First-principles data

formula	system	method	remark	¹¹⁵In hyperfine tensor average (Axx + Ayy + Azz)/3 [MHz]	principal value of A(¹¹⁵In) with the smallest magnitude [MHz]	intermediate-magnitude principal value of the ¹¹⁵In hyperfine tensor [MHz]	¹¹⁵In hyperfine coupling tensor principal component (largest in magnitude) [MHz]
amorphous InGaZnO4 of low density (4.75 g/cm³)	In atom (neighbours O at 2.02, 2.07, 2.12, 2.19 and 2.35 Å; nearest metal Zn at 3.11 Å; 3.92 Å from the defect) at an O vacancy (charge +1; the missing O was bonded to 1 In, 2 Ga and 1 Zn; nearest metals Ga at 1.9 Å, Ga at 2.1 Å, In at 2.3 Å, Zn at 2.5 Å and Ga at 2.9 Å)	DFT-r2SCAN	not checked against measurements; a learned potential made the glass; this method's Ga and In couplings were 30 to 70% too small in two measured radicals; the isotropic part lacks core polarization; this form is never the stable one in HSE06	159	158	158	162